First-principles data

When the (100) surface of InBi3Te4 (I4/mmm) (6.4 Å film) is calculated with HSE03, the E_vac − E_F is 3.78 eV.
We ran DFT-r2SCAN on the (110) surface plane of Heusler VNi₂Ga (8.1 Å film) and found that its E_vac − E_F is 4.66 eV.
When the (100) surface plane of Sr₂PtZn (P2₁/m, monoclinic) (17.3 Å film) is calculated with DFT-PBEsol, the E_vac − E_F is 3.01 eV.
When the (110) surface plane of Y₄RuNi₃ (P4/mmm, tetragonal) (9.5 Å film) is calculated with r2SCAN+rVV10, the E_vac − E_F is 3.42 eV.
We ran DFT-r2SCAN on the (101) surface of Y3Ag2In (P4/mmm) (6.8 Å film) and found that its E_vac − E_F is 3.46 eV.
When the (010) surface plane of ZrPt₆Zn₅ (Cmmm, orthorhombic) (6.0 Å film) is calculated with HISS, the E_vac − E_F is 4.68 eV.
When a sheet of HfTiSe2Te2 (Cm) (1 layer) is calculated with DFT (LDA), the E_vac − E_F is 5.27 eV.
When the (112̄0) surface plane of Fe₅Ge (P3̄m1, trigonal) (6.0 Å film) is calculated with SOGGA, the E_vac − E_F is 4.87 eV.
We ran DFT-PBEsol on a (10-11) film of Au3SnBi3 (about 14 Å thick (on the ordered crystal's own axes), with As for the outermost Bi) and found that its E_vac − E_F is 4.54 eV.
We ran DFT (LDA) on the (110) surface plane of Rh₂NiAl (Fm3̄m, cubic) (4.2 Å film) and found that its E_vac − E_F is 4.97 eV.
When the (010) surface plane of Cu₂GeS₂Se (Imm2, orthorhombic) (22.4 Å film) is calculated with DFT-PBEsol, the E_vac − E_F is 4.65 eV.
When a (100)-oriented slab of RhNi₃ (about 8 Å thick ({0001} on the underlying hexagonal axes), with Fe for the outermost Ni) is calculated with DFT-r2SCAN, the E_vac − E_F is 5.15 eV.